Simulation summary

When Cd1 Cs1 F6 Sc1 (P312, no. 149) is calculated with r²SCAN, the ΔEf is -3.39 eV per atom. We ran HSE06 on LaMg2Zn2 (I4/mmm) (remark: doubtful: it includes the strain energy of another functional's geometry) and found that its ΔEf is -0.26 eV per atom.